compound & space group & case & theory & remark & result \\
\hline
a-In-Ga-O (cation ratio In:Ga = 1:1) & - & O atom (neighbours Ga at 1.86 Å (which has 4 O), Ga at 1.90 Å (4 O), Ga at 1.92 Å (4 O); 2.61 Å from the defect) at an O vacancy (charge 0; the missing O was bonded to 2 In and 1 Ga; nearest metals In at 1.6 Å, In at 1.8 Å, Ga at 2.2 Å, Ga at 3.6 Å and Ga at 3.7 Å) & LAK on r²SCAN geometries & such values missed their lab check; a learned potential made the glass & nuclear quadrupole coupling constant C_Q of ¹⁷O 5.19 MHz; EFG asymmetry parameter η 0.19 \\
the aqueous cleavage of the Ga-O bond of Ga(OH)2(H2O)-OGa(OH)2(H2O) (a cluster model of Ga2O3) by HCl & - & 3 further explicit waters, etchant at 1 mol/L, its parts already together, a path on which the metal first binds the new group & ωB97M-V/C-PCM//B3LYP-D4 & this method missed its lab check; the metal has fewer neighbors than in many solids, so may react far more easily than its film; the metal may hold too few waters; ωB97M-V's barriers on metals are below measured ones; forms with a further bridge, which can be much lower, were left out & ΔG‡(25 °C, largest rise from reactants or any earlier minimum) 28.4 kJ/mol; log10 of the Eyring rate constant per bond (s⁻¹) at 25 °C and 1 M preassociated etchant 7.8 \\
180° DW on (21-30) in wurtzite-type Ga0.750Sc0.250N & - & array of kinks spaced 2.5 cells apart on an IDB*, wall moves as the kinks move, one random distribution of the atoms over 216 sites & r²SCAN+rVV10 & - & single-domain lattice parameter a 3.262 angstrom; c-axis lattice constant of the single-domain state 5.216 angstrom \\
gas-phase reaction SnH3(OMe) → SnH2(OMe) + H & - & - & a collision-limit estimate on PBE0-D3(BJ) & not checked against measurements & log10(k∞,max/s⁻¹) at 200 °C -15.8; log10(k∞,max/s⁻¹) at 300 °C -10.0; log10(k∞,max/s⁻¹) at 400 °C -6.0 \\
diamond-cubic Ge & Fd-3m & interstitial Ti & r²SCAN with HSE06 band edges & an unsure finite-size correction; a lower state may be missing; spin-orbit coupling matters here, and is left out; less sure for a partly filled d or f shell; a charge may not be stable; this method missed its lab check & trap level E_t − E_v (2+/1+) 0.10 eV; trap depth E_c − E_t (2+/1+) 0.66 eV \\
substitutional Cl at the O site in amorphous InGaZnO4 & - & charge -1, as a chloride ion, with two electrons trapped near it, with Cl bonded to Zn at 2.46 Å, Ga at 2.51 Å, Zn at 2.58 Å & DFT-r2SCAN & a learned potential made the glass; in a larger cell the conduction band may take its electrons; the ion has left its site, so it's more like an interstitial near a neutral vacancy & highest defect-mode frequency in the harmonic, fixed-host approximation 254 cm-1; Bader charge on that Cl atom -0.68 e \\
baddeleyite (O2Zr) & - & Hg_Zr defect, net magnetization 0 μB (q = 0), 1 μB (q = -1), metastable geometry for q = -1 & HISS + one-dimensional multiphonon theory with HSE06 coupling & one charge is never the lowest (negative U); near or past the s-wave limit, so it only shows fast capture; such values missed their lab check badly, and real capture can be far faster & direct multiphonon-emission cross section for conduction-band electron capture at 300 K, q = 0 5.4e-14 cm² \\
reaction Ru(tmm)(CO)3* → Ru(tmm)(CO)2* + CO* on Ru(0001) precovered with 1.9 tmm per nm² & - & 1.59 nm² cell, tmm: trimethylenemethane & rev-vdW-DF2 & this method missed its lab check on clean surfaces' barriers; the clean surface's value is doubtful & ΔΔE_TS (covered − clean, each vs. gas phase) 0.05 eV \\
gas-phase reaction CoMe(CO)4 → Co(CO)4 + Me & - & - & a collision-limit estimate on ωB97M(2)//PBE0-D3(BJ) & not checked against measurements; far from the other functionals & log10(k∞,max/s⁻¹) at 200 °C -6.4; log10(k∞,max/s⁻¹) at 300 °C -2.0; log10(k∞,max/s⁻¹) at 400 °C 1.1 \\
HF on the chlorinated (-111) surface of monoclinic HfO2, carrying 2.3 terminal and 6.9 bridging Cl per nm² & - & coverage 0.76 per nm², reacted: split into F (on Hf) and H (on Cl), 1 F-H bond opened & HSE06-D3//r²SCAN+rVV10 & not checked against measurements; other products may be lower & ΔE_ads, reactive, from the gas phase (exothermic < 0) -0.60 eV \\
hydroxylated α-cristobalite SiO2(101) (4.9 OH/nm², single silanols) & - & etch step (*CH2)SiF2(CH3) + HCl(g) → *CH3 + SiClF2(CH3)(g) (HCl breaking the last Si-C back bond), simulation box with 1.63 nm² in-plane area & HSE06-D3(BJ)//r²SCAN+rVV10 & - & E_LUMO − E_vac of the slab (after the step, any gaseous product desorbed) -1.27 eV \\
F at the asymmetric 61.9° grain boundary (1 -5 5)/(-7 -1 1) (Σ17) in fluorite CoSi2 & - & lowest arrangement found, 3.96 solute atoms per nm² & RPBE & not checked against measurements; the solute changed the boundary's structure; a lower structure may exist & ⟨E_seg⟩ per solute atom (from its most stable bulk CoSi2 site, negative if bound) -2.92 eV \\